Benchmark for Ba3Al2N4 (Pnna)

Density
- calculated, r2SCAN+rVV10: 5.51 g/cm³
- calculated, HSE06: 5.48 g/cm³
- calculated, r²SCAN: 5.44 g/cm³
- expt.: 5.457 g/cm³ (orthorhombic, single crystal, calculated from lattice parameters)